{"formula": "Sr₃ZnAl₃Ge₂", "sg": "P6̄2m", "xc": "r2SCAN", "Bader partial charge averaged over Sr sites [e]": 1.29, "Bader partial charge averaged over Zn sites [e]": -0.94, "Bader partial charge averaged over Al sites [e]": 0.16, "Bader partial charge averaged over Ge sites [e]": -1.71}